DFT results

When the (10-11) surface of PdAu2 (space group R-3m) (8.6 Å film) is calculated with SG4, the work function is 5.0 eV.

When the (0001) surface of Au3Al2 (space group R-3m) (10.3 Å film) is calculated with hybrid DFT (HSE06), the calculated band gap is 0.0 eV.

We ran DFT (LDA) on the (11-20) surface of CaCu2As2 (space group P-3m1) (8.0 Å film) and found that its density of states within about 0.2 eV of the Fermi level is 0.609 states/eV per atom.

When a substitutional copper impurity at the iron site (CuFe) (next to 8 Fe) in Fe9Ni2Pt (space group P4/mmm) (1/18 substitution) is calculated with DFT-PBEsol, the lattice constant a is 3.552 Å, the lattice constant c is 10.73 Å, the mean distance from the doped site to its 8 nearest neighbours is 2.502 Å and the change in volume per atom is -2.437 %.